Formula  Space group  Theory  on-site magnetic moment m_Rh [μB]  on-site magnetic moment m_Sb [μB]
MgRh<sub>2</sub>Sb  Fm-3m, No. 225  r2SCAN  0.39  0.04